First-principles data

1. otherwise unpassivated Si(001)-2×1 surface, band of the Ge-H stretch of GeH bonded to Ge and two Si (one mode per cell) at the reacting site before the step Cl* + H* → HCl(g) (at the two atoms of one dimer (Ge-Cl and Ge-H)), in-plane cell area of 2.4 nm²: PBEsol (remark: not checked against measurements; rough, from few k-points) IR intensity per cell summed over both in-plane directions 45 km/mol